With r2SCAN+rVV10, we obtain for the reaction Ti-O + NH3 → Ti-NH2 + H-O of one molecule with one Ti-O bond in vitreous TiSi2O6 (at one 1.93 Å bond picked as typical, with the attacked Ti bonded to 5 O, and the leaving O to 3 Ti at angles of 92° and 128° to the bond, before the molecule comes) (remark: a learned potential made the glass) an atoms-in-molecules (AIM) charge on the Ti undergoing attack of 2.27 e and a net Bader charge on the departing O of -1.18 e.